Calculated properties

Cs2Hg3Ti2S8 (P-1) was studied in r2SCAN+rVV10, where its average Bader charge of Cs equals 0.84 e, its average Bader charge of Hg equals 0.51 e, its average Bader charge of Ti equals 1.78 e and its average Bader charge of S equals -0.85 e.
BiIn2Te4 (I4/m) was studied in r2SCAN+rVV10, where its VB1–VB2 splitting in the spin channel of the VBM equals 0.08 eV.
Within r2SCAN+rVV10, FeCrSe4 (C2/m, #12) is found to have an orbital-resolved DOS at E_F for Fe 3d (eV⁻¹ per Fe atom) of 0.61, an orbital-resolved DOS at E_F for Cr 3d (eV⁻¹ per Cr atom) of 0.17 and an orbital-resolved DOS at E_F for Se 4p (eV⁻¹ per Se atom) of 0.31.
magnesium nitrate (P-3m1, #164) was studied in r2SCAN+rVV10, where its m_e* (∥ ab) equals 0.99 mₑ and its conduction-band effective mass along c equals 2.0 mₑ.